c-[C(CHCH₃)CHCHCHCH] adsorbed on Ni₂Al₃(101̄1) with Al termination; detailed balance with unit sticking on optB88-vdW//rev-vdW-DF2 (remark: the same calculation in rev-vdW-DF2 missed its lab check on binding energies); common logarithm of the desorption rate coefficient k_des in s⁻¹ at 200 °C -11.7; common logarithm of the desorption rate coefficient k_des in s⁻¹ at 300 °C -6.5; common logarithm of the desorption rate coefficient k_des in s⁻¹ at 400 °C -2.8
AlI₃* on Al/Cu-terminated θ-CuAl₂(101); detailed balance with unit sticking on r2SCAN+rVV10//rev-vdW-DF2 (remark: the same calculation in rev-vdW-DF2 missed its lab check on binding energies); common logarithm of the desorption rate coefficient k_des in s⁻¹ at 200 °C -5.3; common logarithm of the desorption rate coefficient k_des in s⁻¹ at 300 °C -1.5; common logarithm of the desorption rate coefficient k_des in s⁻¹ at 400 °C 1.1
HCN adsorbed on the Al/Cu-terminated (001) surface of η2-CuAl, indexed with b < c < a; detailed balance with unit sticking on rev-vdW-DF2 (remark: this method missed its lab check on binding energies); common logarithm of the desorption rate coefficient k_des in s⁻¹ at 200 °C 2.2; common logarithm of the desorption rate coefficient k_des in s⁻¹ at 300 °C 4.6; common logarithm of the desorption rate coefficient k_des in s⁻¹ at 400 °C 6.4
chd adsorbed on Ir(100), chd: 1,3-cyclohexadiene; detailed balance with unit sticking on rev-vdW-DF2 (remark: this method missed its lab check on binding energies); common logarithm of the desorption rate coefficient k_des in s⁻¹ at 200 °C -13.0; common logarithm of the desorption rate coefficient k_des in s⁻¹ at 300 °C -7.6; common logarithm of the desorption rate coefficient k_des in s⁻¹ at 400 °C -3.8